First-principles data

At the r2SCAN+U level, Tl<sub>3</sub>WF<sub>6</sub> (space group C2/m, No. 12) shows an average on-site plus induced spin moment μ<sub>s</sub> per W of 3 Bohr magnetons.
According to r2SCAN+U, SrVF4 (space group C2/c) has an average on-site plus induced spin moment μ<sub>s</sub> per V of 3 Bohr magnetons.